compound & space group & functional & result & lab value \\
\hline
CaSnSiS4 & Pnma & r2SCAN & calculated Eg (direct) 2.90 eV & - \\
SiHBr & Pnma & HSE06 & calculated Eg (direct) 3.19 eV & - \\
ZnSeO3 & Pnma & HSE06 & calculated Eg (direct) 5.36 eV; mass density 5.51 g cm⁻³; energy above the convex hull of competing phases 71 meV per atom & ZnSeO3 (α): density 3.94 g/cm³ \\
LiReN2 & P63/mmc & HSE06 & calculated Eg (direct) 2.92 eV & - \\